First-principles data

BaMgNa2V2O8 (P-3) / DFT-PBEsol / volume: 13.2 Å3/atom
TaMo5 (P2/m), +2% uniaxial strain along [100] / r²SCAN+SOC / density of states N(E) averaged over approximately E_F ± 0.2 eV: 0.474 states/eV per atom
Zn6S2Te3Se (Cm) / B3LYP / calculated minimum vertical band gap: 1.725 eV
Cu2GaScTe4 (I-4) / DFT-PBEsol / formation energy per atom: -0.39 eV per atom
In3Al2As3Sb2 (R3m), +1.5% isotropic strain within the (10-10) plane / MACE-MPA-0 (machine-learned potential) (remark: without LO-TO splitting) / highest-frequency Γ mode without LO–TO splitting: 316 cm-1
PbHg7SSe7 (P3m1) / DFT (LDA) / calculated energy gap: 0.00 eV
Hg2Zn3S3Te2 (R3m) / DFT-r2SCAN (remark: without LO-TO splitting) / highest-frequency Γ mode without LO–TO splitting: 322 cm-1
LiYOS (P4/nmm) / r²SCAN+rVV10 / volume: 15.5 Å3/atom
MgHgO2 (R-3m) / DFT-r2SCAN / directionally averaged hole effective mass (harmonic mean): 1.345 m0
Ag2CdSiSTe3 (Cm) / DFT-r2SCAN / volume: 28.9 Å3/atom
Nb5Ru (P4/mmm), +1.6% strain applied along the [100] axis / PET-OMat-S (machine-learned potential) (remark: without LO-TO splitting) / highest-frequency Γ mode without LO–TO splitting: 235 cm-1
ZnRhIn2 (P4/mmm) / SevenNet-0 (machine-learned potential) (remark: without LO-TO splitting) / highest-frequency Γ mode without LO–TO splitting: 162 cm-1
Cd4Se3Te (P3m1) / revPBE0 / calculated energy gap: 1.70 eV
CaLaSe2 (P4/mmm) / revTPSS / density of states N(E) averaged over approximately E_F ± 0.2 eV: 0.330 states/eV per atom / mean Fermi speed: 7.120 10⁵ m/s
Hg5Se3Te2 (R3m) / MACE-MPA-0 (machine-learned potential) / formation energy per atom: -0.20 eV per atom
half-Heusler ScPdSb, +1% isotropic strain within the (001) plane / DFT-r2SCAN / mass density: 7.022 g/cm^3 / ⟨d_NN⟩: 2.758 Å / minimum distance from Sc to its nearest neighbors: 2.758 Å / maximum distance from Sc to its first-shell neighbors: 2.758 Å / out-of-plane strain ε_⊥ for the (001) orientation: -0.995 %